Crystal; Space group; System; Functional; Remark; Result
silicon ditelluride; I-42d; -; r2SCAN meta-GGA; -; mean atomic volume 35 Å³ per atom
RbBaCO3F; P-6m2; -; r2SCAN+D3(BJ); -; "lowest optical-branch frequency at the BZ center (negative for an imaginary mode) 26.64 cm-1; average high-frequency dielectric constant 2.317; direction-averaged n(0) 1.522; n_e − n_o -0.104"
Li2MgHgF6; R3; -; SCAN+rVV10; -; mean atomic volume 11 Å³ per atom
MoSiB4; Immm; -; HSE06 hybrid DFT; -; density of electronic states g(E) within roughly 0.2 eV on either side of the Fermi level 0.210 states/eV per atom
K2ClBr; R-3m; -; HSE06 hybrid DFT; -; calculated E_gap 5.7 eV
Ti6SnPb; Amm2; -; HISS; -; mean atomic volume 18 Å³ per atom
Ba3Mg4O7; Immm; -; HSE06 hybrid DFT; -; calculated E_gap 0.0 eV
T-yttrium orthoniobate; -; -; DFT-LDA; doubtful: it includes the strain energy of another functional's geometry; E_form -3.6 eV per atom
MgZnS2; P3m1; uniaxial [1-100] strain of +1%; r2SCAN meta-GGA; -; "lowest optical-branch frequency at the BZ center (negative for an imaginary mode) 79.48 cm-1; directionally averaged lattice thermal conductivity κ_L at room temperature 16.75 W/m·K; lattice thermal conductivity perpendicular to the c axis at room temperature 18.06 W/m·K; c-axis component of the lattice thermal conductivity tensor at room temperature 14.15 W/m·K; mean phonon thermal conductivity κ_ph at room temperature, excluding phonon-isotope scattering 17.50 W/m·K"
rock-salt indium(II) telluride; -; under +1.5% shear between [001] and [110]; r2SCAN meta-GGA; without LO-TO splitting; highest Γ-point phonon frequency 82 cm-1
MgZn4Se4Te; Imm2; -; GGA-PBEsol; -; mean atomic volume 24 Å³ per atom
SrPdZn2; R3m; -; GGA-PBEsol; -; E_form -0.4 eV per atom
InGaAlBP4; I-4; -; rev-vdW-DF2; -; mean atomic volume 19 Å³ per atom
BeHgGe2As4; I-42m; -; r2SCAN meta-GGA; -; mean atomic volume 22 Å³ per atom
LaCuO; P4/nmm; -; HSE06 hybrid DFT; -; lowest optical-branch frequency at the BZ center (negative for an imaginary mode) -30.80 cm-1
MgLa2HfO6; R3; -; r2SCAN meta-GGA; doubtful; E_form -3.6 eV per atom
Ta2Ti2GeSi; P4mm; -; OFR2; -; density of electronic states g(E) within roughly 0.2 eV on either side of the Fermi level 0.544 states/eV per atom
La4Ga2Pb3Ge3; C2; -; GGA-PBEsol; -; lowest optical-branch frequency at the BZ center (negative for an imaginary mode) -36.51 cm-1
YScCSe; P6_3mc; -; PET-MAD-S 1.6 (machine-learned potential); -; mean atomic volume 18 Å³ per atom
HfSnGe2O8; P2/m; -; GGA-PBEsol; -; mean atomic volume 11 Å³ per atom
ScB3N4; Pm; -; GGA-PBEsol; -; mean atomic volume 8 Å³ per atom
La2Tl2SSe3; P3m1; -; r2SCAN meta-GGA; -; electron band mass 0.81 m_0
Al3B3As4Sb2; P3m1; +0.75% biaxial strain in the (0001) plane; GGA-PBEsol; doubtful: the k-mesh, or the interpolation on it, may be too coarse; "ΔE vs. the undeformed cell 0.571 meV/atom; avg. in-plane stress (+ = tension) 0.575 GPa"
Au2CuAgIn8; I4/mmm; -; MACE-MPA-0 (machine-learned potential); -; incompressibility 51 GPa
LiAlSnPbO6; R3; -; GGA-PBEsol; -; "G_Hill 72.85 GPa; aggregate Young's modulus Y (VRH) 180.3 GPa; C11 254.1 GPa; C12 94.25 GPa; C13 51.36 GPa; C33 164.1 GPa"
Ta3W5; Im-3m; -; optB86b-vdW; -; density of electronic states g(E) within roughly 0.2 eV on either side of the Fermi level 0.487 states/eV per atom
CdSnSSe; P-6m2; -; PBEsol+U; -; "G_Hill 18.95 GPa; aggregate Young's modulus Y (VRH) 51.90 GPa; C11 86.20 GPa; C12 49.76 GPa; C13 52.02 GPa; C33 126.0 GPa"
CdAt2; I-42d; -; r2SCAN meta-GGA; -; static k value 7
Al6TeO12; R-3; -; GGA-PBEsol; without LO-TO splitting; highest Γ-point phonon frequency 782 cm-1
Zr5Pt3; P-4m2; -; GGA-PBEsol; -; "density of electronic states g(E) within roughly 0.2 eV on either side of the Fermi level 0.749 states/eV per atom; G_Hill 62.28 GPa; aggregate Young's modulus Y (VRH) 165.7 GPa; C11 265.1 GPa; C12 102.3 GPa; C13 102.8 GPa"
Sn3Ge3Pb4; R3m; -; GGA-PBEsol; -; E_form 0.2 eV per atom
NbWO5; Amm2; -; r2SCAN meta-GGA; -; mean atomic volume 13 Å³ per atom